Simulation summary

Y<sub>2</sub>Ru<sub>2</sub>Zn (Immm)
functional: PBEsol
density of states within about 0.2 eV of the Fermi level: 0.848 states/eV per atom
shear modulus (Hill average): 36.00 GPa
Young's modulus (Hill average): 97.77 GPa
Poisson's ratio (Hill average): 0.358
longitudinal speed of sound in a polycrystal: 4.607 km/s
transverse speed of sound in a polycrystal: 2.168 km/s

AuAg2Sn (I-4m2)
functional: PET-OMat-S (machine-learned potential)
energy of formation: -0.06 eV per atom

Y2In2Se5S (Cm), -4.5% uniaxial strain along [001]
functional: DD-RSH-CAM
theoretical smallest direct gap: 1.479 eV

ordered Mg<sub>0.5</sub>Zn<sub>0.5</sub>Se<sub>0.25</sub>Te<sub>0.75</sub> (Cm)
functional: SOGGA
remark: doubtful
mean electronic relative permittivity: 7.011
long-wavelength refractive index (mean over directions): 2.648

ordered TlCd<sub>0.5</sub>Zn<sub>0.5</sub>F<sub>3</sub> (P4/mmm), +2.4% biaxial strain in the (001) plane
functional: optB88-vdW
energy relative to the unstrained cell: 8.057 meV/atom
mean in-plane stress, positive in tension: 3.113 GPa

GeS (R-3m)
functional: rVV10
remark: doubtful: it relaxed to a cell whose proportions differ from the given one's by over 8%
highest zone-centre vibration of the computed cell: 327.6 cm⁻¹

Si7C (Amm2), +2.25% shear strain between [100] and [001]
functional: Tersoff (force field)
energy relative to the unstrained cell: 2.045 meV/atom
shear stress: 1.715 GPa

La<sub>4</sub>Sb<sub>2</sub>S<sub>3</sub> (P-3m1)
functional: r²SCAN+D3(BJ)
lowest optical phonon at the zone centre (negative if imaginary): 29.36 cm⁻¹

scheelite-type CaMoO<sub>4</sub>, -1% uniaxial strain along [001]
functional: PBEsol
lowest optical phonon at the zone centre (negative if imaginary): 107.5 cm⁻¹
mean electronic relative permittivity: 4.102
long-wavelength refractive index (mean over directions): 2.025
birefringence (extraordinary less ordinary index): 0.010
observed: unstrained CaMoO4 (powellite, I41/a): size of the birefringence 0.011 (at 589 nm); unstrained CaMoO4 (powellite, tetragonal, I41/a): refractive index 1.974 (at 589 nm)

SrMgAg<sub>2</sub> (R-3m)
functional: HISS
remark: without LO-TO splitting
top optical phonon: 236 cm⁻¹

ordered YHf<sub>0.5</sub>Ti<sub>0.5</sub>NO<sub>2</sub> (C2)
functional: PBEsol+DMFT
largest lasting moment of a d shell in the paramagnet: 0.000 μB
largest instantaneous moment of a d shell: 1.262 μB

ordered Mg<sub>2</sub>Si<sub>0.5</sub>Ge<sub>0.5</sub>O<sub>4</sub> (F-43m)
functional: MACE-MPA-0 (machine-learned potential)
volume: 10.1 Å³ per atom

ordered Ba<sub>0.5</sub>Sr<sub>0.25</sub>Ca<sub>0.25</sub>S (P2/m), +2.25% uniaxial strain along [100]
functional: PBEsol
remark: without LO-TO splitting
top optical phonon: 245 cm⁻¹

CaIn<sub>2</sub>Ga<sub>2</sub> (P-3m1)
functional: PET-OMAD-S (machine-learned potential)
remark: without LO-TO splitting
top optical phonon: 192 cm⁻¹

HfTa2S4Se2 (P-3m1)
functional: HSE12s
theoretical band gap: 0.00 eV

ordered Mg<sub>0.25</sub>Hg<sub>0.25</sub>Zn<sub>0.25</sub>Cd<sub>0.25</sub>Te (Cm), -1% biaxial strain in the (010) plane
functional: r²SCAN
lowest optical phonon at the zone centre (negative if imaginary): 23.37 cm⁻¹